## a single Cu adatom on W(110) with Ag in a quarter of its top layer
PBEsol results
remark: the same calculation in r2SCAN+rVV10 missed its lab check on metal adatoms; the added element's arrangement is assumed
E_ads (vs. isolated atom, negative = bound): -3.960 eV

## single ruthenium atom on the (100) face of copper
PBEsol results
remark: the same calculation in r2SCAN+rVV10 missed its lab check on metal adatoms
E_ads (vs. isolated atom, negative = bound): -4.521 eV